Computed values

Task: estimate the DFT-PBEsol result for an isolated Rh adatom at an Al-alloyed B-type step edge on Rh(111) (Al in alternate edge sites) (remark: the adatom is metastable, as it's lower once it enters or rearranges the surface; the added element's arrangement is assumed).
Answer: step-foot site energy referenced to the terrace -1.032 eV

Q: What does PBEsol ΔSCF on r2SCAN+rVV10 geometries give for a surface Si atom (bonded to 4 Ni and Si, and to Cl of the adsorbate; 0.1 Å above the adsorbate-free surface's top heavy atom) beside reacted SiHCl3 (split into Cl2HSi (on Ni and Si) and Cl (on Si)) on bare NiSi(010), in the setting Pnma, whose b is the shortest axis (coverage 0.89 per nm²) (remark: its lab check passed, but had no case like this; the thin slab distorts; the surface is metastable, as it has a lower form; other products may be lower)?
A: The Si 2p3/2 core-electron binding energy (CEBE) from E_F on a scale anchored to one measured line is 100.03 eV and the binding energy offset of the silicon 2p3/2 photoemission peak from the substrate's own peak is 0.27 eV.

Q: What does r2SCAN+rVV10 give for one CH4 molecule in low-density non-crystalline SiO2 (most favorable site in one cell, center to nearest glass atom 3.2 Å before insertion, shortest contact after insertion 2.68 Å for H–O, no thermal motion) (remark: the glass is a bond-switching model)?
A: The total Bader charge of the molecule is 0.02 e, the maximum intramolecular bond length d_max is 1.093 angstrom, the max. glass-atom displacement is 0.02 angstrom and the distortion energy of the glass matrix is 0.00 eV.

Task: estimate the LAK on r2SCAN geometries result for a Ga atom (bonded to 4 O; 3.43 Å from the defect) at an O vacancy holding one H (charge +1; as H on metal; the missing O was bonded to 2 In and 1 Ga; nearest metals Ga at 1.8 Å, In at 2.0 Å, In at 2.4 Å, Zn at 3.2 Å and Zn at 3.3 Å) in amorphous InGaZnO4 (cooled at 3 K/ps) (remark: such values missed their lab check; a learned potential made the glass; the sign means little, as η is near 1).
Answer: ⁷¹Ga quadrupole coupling C_Q (eQV_zz/h) 16.7 MHz

Q: What does harmonic transition-state theory on r2SCAN+rVV10//rev-vdW-DF2 give for the decomposition of *CHC to *CH and *C on O-modified Ru(0001) (O adatom coverage 3.9 nm⁻²) (periodic surface cell of 1.02 square nanometres) (remark: the same calculation in rev-vdW-DF2 missed its lab check on clean surfaces' barriers)?
A: The base-10 logarithm of the forward reaction rate constant in s⁻¹ at 200 °C is -0.6, the base-10 logarithm of the forward reaction rate constant in s⁻¹ at 300 °C is 1.7, the base-10 logarithm of the forward reaction rate constant in s⁻¹ at 400 °C is 3.4 and the log10 of the reverse reaction rate per site in s⁻¹ at unit coverages and 300 °C is 4.2.

Task: estimate the DFT-PBEsol result for randomly placed Al atoms on Ta sites in Ta [Im-3m] (6.0 per 100 lattice sites).
Answer: typical nearest-neighbour Al–Al separation 3.68 angstrom, typical separation of Al from its nearest Ta neighbour 2.82 angstrom and typical nearest-neighbour Ta–Ta separation 2.81 angstrom

Task: estimate the rev-vdW-DF2 result for Ta in place of one Al atom in the top plane of the Al/Ni-terminated NiAl(110) surface (remark: this method missed its lab check on pure metals).
Answer: Ta_Al defect formation energy with chemical potentials from solid Ta and solid Al 1.50 eV and segregation energy E_seg with respect to the same type of site at a depth of 4.2 Å (negative if this site is favoured) 0.16 eV

Q: What does scalar-relativistic r2SCAN give for the isolated neutral Li–Mo diatomic system (ΔE = E_pair − ΣE_atom, lowest electronic state identified) (remark: not checked against measurements)?
A: The interaction energy at a separation of 1.4 Å is 6.329 eV, the interaction energy at a separation of 1.5 Å is 4.704 eV, the interaction energy at a separation of 1.6 Å is 3.448 eV, the interaction energy at a separation of 1.8 Å is 1.638 eV, the interaction energy at a separation of 2 Å is 0.522 eV and the interaction energy at a separation of 2.2 Å is -0.152 eV.

Task: estimate the RPBE result for an isolated Mo adatom on W(110) with 25% In in the top layer (remark: not checked against measurements; the added element's arrangement is assumed).
Answer: hopping diffusion barrier E_hop along the lowest-barrier direction 2.052 eV and barrier for replacement of a surface-layer atom by the adatom (exchange process) 2.208 eV

Q: What does B2GP-PLYP-D3(BJ)//ωB97X-D3(BJ) give for H-atom loss on electron ionization of gaseous BH(NH3) (products: B(NH3)⁺ + H + 2 e⁻) (remark: not checked against measurements; a ground state's spin is unsure)?
A: The thermodynamic threshold energy at 0 K is 9.46 eV.

Q: What does scalar-relativistic CCSD(T) give for the isolated neutral C–Ca diatomic system (ΔE = E_pair − ΣE_atom, lowest electronic state identified) (remark: not checked against measurements)?
A: The interaction energy at a separation of 0.35 Å is 813.3 eV, the interaction energy at a separation of 0.4 Å is 587.0 eV, the interaction energy at a separation of 0.45 Å is 438.9 eV, the interaction energy at a separation of 0.5 Å is 336.6 eV, the interaction energy at a separation of 0.6 Å is 201.8 eV and the interaction energy at a separation of 0.7 Å is 117.8 eV.

Q: What does HSE06 ΔSCF give for an O atom (bonded to 1 In at 2.14 Å and 3 Hf at 2.21 to 2.40 Å; 1.5 Å into the amorphous HfO2 from the interface) in a stack of amorphous HfO2/amorphous InGaZnO4 heterostructure (remark: atoms' shifts narrowly missed their lab check; one small model of the interface; the band offset between the layers probably has the wrong sign)?
A: The O 1s core-level shift with respect to the mean binding energy in the a-InGaZnO4 interior is -0.04 eV.

Task: estimate the optB88-vdW//r2SCAN+rVV10 result for the reaction O-H* + Ru(PhEt)(Et-chd) → O-Ru(Et-chd)(PhEt·H)* (Ru(PhEt)(Et-chd) = (1-ethyl-1,4-cyclohexadiene)(ethylbenzene)ruthenium) on OH-terminated amorphous HfO2 (6.7 OH nm⁻²) (1.19 nm² periodic slab model) (remark: not checked against measurements; one patch of a glass that a learned potential made).
Answer: reaction energy with the products still adsorbed and the surface annealed, referenced to the separated reactants -0.67 eV

Task: estimate the ωB97M-V/SMD//B3LYP-D4 with no outer waters result for aqueous-phase [FeCl2(OH)(H2O)]− (distorted tetrahedral, quintet).
Answer: minimum Fe–Cl Wiberg bond order 0.31, highest Wiberg bond index (WBI) between Fe and Cl 0.33, Fe–OH Wiberg bond index 0.40 and Fe–O(H2O) WBI 0.15

Task: estimate the CCSD(T)//ωB97X-D3(BJ) result for the vapor-phase ligand metathesis of SiF4 with Al(C2H5)3 giving SiF3CH2CH3 and Al(C2H5)2F (remark: not checked against measurements).
Answer: ΔH_r(T = 298 K) -70.8 kJ mol⁻¹

Task: estimate the r2SCAN with semicore states result for an O atom (bonded to 2 In and 1 Ga at 1.83 to 2.20 Å) in amorphous In-Ga-Zn oxide (In:Ga:Zn = 5:1:3) (defect-free, quenched sample 1) (remark: such values missed their lab check; a learned potential made the glass).
Answer: NQCC C_Q for ¹⁷O 4.49 MHz

Task: estimate the DFT-PBEsol result for an individual Pt adatom on the (100) face of platinum (remark: the same calculation in r2SCAN+rVV10 missed its lab check on barriers).
Answer: hopping diffusion barrier E_hop along the lowest-barrier direction 1.169 eV and barrier for replacement of a surface-layer atom by the adatom (exchange process) 0.460 eV

Task: estimate the DFT-HSE06 result for a stack of nitrided SiO2 on Si0.75Ge0.25(110) strained to Si (int. 1) (remark: one small model of the interface; this method missed its lab check).
Answer: ΔE_V = E_V(Si0.75Ge0.25) − E_V(a-SiO2) 3.77 eV and CB offset for electrons in Si0.75Ge0.25 at the barrier of amorphous SiO2, E_C(a-SiO2) − E_C(Si0.75Ge0.25) 2.80 eV

Task: estimate the DFT-PBEsol result for the band of the umbrella of SiH3 bonded to Si (one mode per cell) at the reacting site after the step Si2H6(g) → Si2H5* + H* (at neighbouring atoms of two dimers in one row (bare Ge and bare Ge)) on Ge(001)-2×1 surface without adsorbates (slab model with a cell area of 2.6 nm²) (remark: not checked against measurements; the product may have lower forms; rough, from few k-points).
Answer: infrared intensity per cell, sum of the two in-plane polarizations 550 km/mol

Task: estimate the HSE06 on r2SCAN geometries result for an In atom (bonded to 5 O; 3.69 Å from the defect) (the lower in coupling of 2 such) at an O vacancy holding one H (charge -1; as H on metal; the missing O was bonded to 1 In and 3 Zn; nearest metals Zn at 1.5 Å, Zn at 1.7 Å, Zn at 1.8 Å, Zn at 2.6 Å and Zn at 2.9 Å) in amorphous In-Zn-O with In:Zn = 1:3 (remark: such values missed their lab check, which had only other elements; a learned potential made the glass; metals trap two of the electrons, and in HSE06 such forms are almost never as stable as charge +1).
Answer: QCC C_Q for In-115 -306 MHz

Task: estimate the B3LYP-D4/C-PCM result for Si–O bond scission in Si(OSiH3)2(OCH3)-OSiH3, a molecular model of SiO2, via acidic hydrolysis with H3O⁺ in water (3 additional explicit water molecules, 1 M etchant, associative mechanism) (remark: this method missed its lab check; probably too high, as the hydronium must stay beside the bond).
Answer: ΔG at 25 °C from the lower to the upper of the two points defining the ωB97M-V barrier 95.5 kJ mol⁻¹

Q: What does r2SCAN+rVV10 give for rocksalt-structured AlN with 4.17% of its cation sites taken by Zn and 4.17% by Ti (fully relaxed Al44Zn2Ti2N48 supercell, one special quasi-random structure) (remark: this method missed its lab check)?
A: The total energy relative to the wurtzite structure is 298.6 meV per formula unit.

Task: estimate the optB86b-vdW on r2SCAN geometries result for vacancy-mediated silver diffusion in Ir [Fm-3m, no. 225] (substitutional on the Ir site, paired with V_Ir) (remark: the same calculation in r2SCAN missed its lab check on differences between solutes).
Answer: E_a for diffusion, equilibrium c_v 4.08 eV and activation energy of diffusion at a fixed vacancy concentration 2.32 eV

Q: What does ωB97M-V without VV10//ωB97X-D3(BJ) give for gaseous La(SH) (name: (sulfanyl)lanthanum) (remark: spin-contaminated)?
A: The molecular dipole moment is 3.58 D.

Task: estimate the r2SCAN+rVV10 result for atomic N adsorbed on bare Si0.5Ge0.5(100), with buckled dimers (p(2×2)) (adsorbate loading of 0.82 per nm²) (remark: this method missed its lab check; the gap nearly closes, so it's sensitive to the cell and method; one random arrangement of the alloy; a bond of the surface opens).
Answer: energy of adsorption, negative when adsorption is favorable -5.19 eV and adsorption energy E_ads, with ½ E(N2) as the adsorbate reference -0.39 eV

Q: What does r2SCAN-D4//ωB97X-D3(BJ) give for the gas-phase dissociation ZnMe(Me-amd) → ZnMe + Me-amd (Me-amd: N,N'-dimethylacetamidinato) (remark: not checked against measurements)?
A: The bond dissociation energy D_0 is 3.46 eV.

Q: What does ωB97M-V//ωB97X-D3(BJ) give for the dissociation of rearranged TaClBr4⁺ into TaClBr3⁺ and Br in the gas phase (remark: not checked against measurements)?
A: The dissociation energy at 0 K is 0.40 eV.

Q: What does HSE06 on r2SCAN+rVV10 geometries give for a single SnTe sheet adopting the SnS crystal structure (at +4% strain along the zigzag axis with the other axis held, uniform polarization reversal at fixed lattice) (remark: not checked against measurements; not at this method's own saddle)?
A: The barrier to polarisation reversal is 1.46 meV per 4-atom cell.

Q: What does PBEsol ΔSCF on r2SCAN+rVV10 geometries give for a Si atom (bonded to 2 H and N, and to 2 Mo of the surface; one of 2 alike) of intact adsorbed trisilylamine on uncovered (110) face of molybdenum (coverage = 0.89/nm2) (remark: its lab check passed, but had no case like this; partly dissociated, with a bond stretched by over 18%; at best metastable, as a reacted form is lower)?
A: The Si 2p3/2 core-electron binding energy (CEBE) from E_F on a scale anchored to one measured line is 100.53 eV.

Task: estimate the PBE0-D3(BJ)//ωB97X-D3(BJ) result for the formation of the GaI2⁺/F⁻ ion pair in electron collisions with free GaFI2 molecules (remark: not checked against measurements).
Answer: thermodynamic threshold energy at 0 K 9.07 eV

Task: estimate the r2SCAN+rVV10 result for the reaction O-H* + Ti(NMe2)4 → O-Ti(NMe2)3* + HNMe2 (first ligand exchange) on hydroxylated anatase TiO2(001), OH_t density = 4.7 nm⁻² (t = terminal) (1.28 nm² simulation cell) (remark: not checked against measurements).
Answer: reaction energy ΔE, separated reactants → separated products -1.34 eV, reaction energy from separated reactants to separated products, best site found -1.63 eV, energy of the adsorbed products relative to the separated reactants, before desorption -2.03 eV and desorption energy E_des (gaseous product) 0.69 eV

Q: What does DFT-r2SCAN give for W at the coincidence interface of Cu(111) with bcc Ta(110) (one solute atom per 0.78 nm², matched at 14:10 surface cells, rotated by 10.2°, Ta strained by 3.1% and -2.7%) (remark: not checked against measurements; an idealized interface, with no sites tried inside the Ta; the conductor would break within itself first)?
A: The solute segregation energy to the free Cu fracture surface relative to a substitutional site in bulk Cu (negative if bound) is -0.12 eV.